{"formula": "α-cristobalite SiO2(101) with 4.9 single silanols per nm²", "case": "etch step (*O)3SiBr + H2O(g) → (*O)2SiBr(OH) + *OH (H2O breaking the Si-O back bond), 1.63 nm² cell", "xc": "transition-state theory on HSE06-D3(BJ)//r2SCAN+rVV10 with a ωB97M-V cluster correction", "remark": "r2SCAN+rVV10 missed its lab check on barriers; a lower path may exist", "base-10 logarithm of the reaction rate in s⁻¹ per unoccupied site, starting from the gaseous reactant at 1 Torr and 25 °C": -21.0, "base-10 logarithm of the reaction rate in s⁻¹ per unoccupied site, starting from the gaseous reactant at 1 Torr and 250 °C": -11.2, "base-10 logarithm of the reaction rate in s⁻¹ per unoccupied site, starting from the gaseous reactant at 1 Torr and 600 °C": -5.9, "decadic logarithm of the barrier-crossing rate constant in s⁻¹ from the adsorbed state at 25 °C": -19.8, "decadic logarithm of the barrier-crossing rate constant in s⁻¹ from the adsorbed state at 250 °C": -6.3, "decadic logarithm of the barrier-crossing rate constant in s⁻¹ from the adsorbed state at 600 °C": 0.9}
{"formula": "Si(001) 2x1 (rest of the surface covered with Cl)", "case": "reaction SiH2Br2(g) → SiH2Br* + Br* (dissociative adsorption) at the two atoms of one dimer (bare Si and bare Si), 2.36 nm² supercell", "xc": "transition-state theory on HSE06-D3(BJ)//r2SCAN+rVV10", "remark": "r2SCAN+rVV10 missed its lab check on barriers", "base-10 logarithm of the forward reaction rate (s⁻¹ per vacant site) for the gaseous reactant at 1 Torr and 1000 °C": 4.1, "decadic logarithm of the unimolecular rate constant (s⁻¹) for reaction of the adsorbed complex at 400 °C": 11.5, "decadic logarithm of the unimolecular rate constant (s⁻¹) for reaction of the adsorbed complex at 600 °C": 11.6, "decadic logarithm of the unimolecular rate constant (s⁻¹) for reaction of the adsorbed complex at 800 °C": 11.7, "decadic logarithm of the unimolecular rate constant (s⁻¹) for reaction of the adsorbed complex at 1000 °C": 11.8}
{"formula": "2×1-reconstructed Si0.5Ge0.5(100) surface, one F per dimer atom", "case": "etch step (*Si)GeF3 + HF(g) → *SiH + GeF4(g) (HF breaking the last Ge-Si back bond; once the site has reacted with 2 F2), Ge site with initial d(Ge–F) = 1.70, 1.74, 1.75 Å and d(Ge–Si) = 2.38 Å, 1.22 nm² supercell", "xc": "transition-state theory on ωB97M-V//r2SCAN+rVV10", "remark": "r2SCAN+rVV10 missed its lab check on barriers; one random arrangement of the alloy", "log10 of the rate per vacant site in s⁻¹ for barrier crossing from the gas phase, 1 Torr and 25 °C": -29.8, "log10 of the rate per vacant site in s⁻¹ for barrier crossing from the gas phase, 1 Torr and 250 °C": -15.9, "log10 of the rate per vacant site in s⁻¹ for barrier crossing from the gas phase, 1 Torr and 600 °C": -8.3, "common logarithm of the elementary-step rate constant in s⁻¹ at 25 °C, referenced to the adsorbed state": -24.8, "common logarithm of the elementary-step rate constant in s⁻¹ at 250 °C, referenced to the adsorbed state": -8.8, "common logarithm of the elementary-step rate constant in s⁻¹ at 600 °C, referenced to the adsorbed state": -0.3}
{"formula": "H-terminated Ge(100)-(2×1) (one H per dimer atom)", "case": "etch step (*Ge)2(*GeH)GeH + HBr(g) → (*Ge)2(*GeH)GeBr + H2(g) (HBr replacing H), 1.28 nm² surface cell", "xc": "transition-state theory on HSE06-D3(BJ)//r2SCAN+rVV10 with a CCSD(T) cluster correction", "remark": "r2SCAN+rVV10 missed its lab check on barriers; a lower path may exist", "base-10 logarithm of the reaction rate in s⁻¹ per unoccupied site, starting from the gaseous reactant at 1 Torr and 25 °C": -16.6, "base-10 logarithm of the reaction rate in s⁻¹ per unoccupied site, starting from the gaseous reactant at 1 Torr and 250 °C": -8.0, "base-10 logarithm of the reaction rate in s⁻¹ per unoccupied site, starting from the gaseous reactant at 1 Torr and 600 °C": -3.2, "decadic logarithm of the barrier-crossing rate constant in s⁻¹ from the adsorbed state at 25 °C": -10.6, "decadic logarithm of the barrier-crossing rate constant in s⁻¹ from the adsorbed state at 250 °C": -0.5}